First-principles data

low quartz (silicon dioxide), (O_i–O_i) defect complex, charge -2
functional: r2SCAN meta-GGA
Bader charge on a single O atom at 1.1 Å from the defect centre: -0.83 e
Bader charge on a single O atom at 1.3 Å from the defect centre: -0.85 e
Bader charge on a single O atom at 1.4 Å from the defect centre: -1.61 e
Bader charge on a single Si atom at 1.5 Å from the defect centre: 3.24 e
Bader charge on a single Si atom at 2.1 Å from the defect centre: 3.22 e
Bader charge on a single O atom at 2.5 Å from the defect centre: -1.61 e

m-hafnium dioxide, (F_O–H_i) defect complex, charge -2, on the O site with 4 Hf at 2.14 to 2.25 Å
functional: r2SCAN meta-GGA
Bader charge on a single O atom at 3.4 Å from the defect centre: -1.29 e
Bader charge on a single O atom at 3.6 Å from the defect centre: -1.28 e
Bader charge on a single Hf atom at 4.7 Å from the defect centre: 2.61 e

am-Al2O3 with a surface OH concentration of 7.2 per nm², surface O atom (bonded to H and 2 Al, and to Hf of the adsorbate; donating an H bond to O; 1.3 Å below the adsorbate-free surface's top heavy atom) beside intact adsorbed HfBr4, coverage 0.90 per nm²
functional: r2SCAN on r2SCAN+rVV10 geometries
remark: one small patch, and a learned potential made the glass; the surface is metastable, as it has a lower form; a bond of the surface opens
atoms-in-molecules (AIM) charge on O in the ground state: -1.55 e
atoms-in-molecules (AIM) charge on O with the core vacancy present and its charge counted: -0.95 e